Calculated properties

[r2SCAN+D4] monoclinic K2Si2O5 (potassium disilicate) in Cc: formation energy per atom = -2.8 eV atom⁻¹; vs lab value: formation enthalpy = -2.889 eV/atom (monoclinic, 298 K)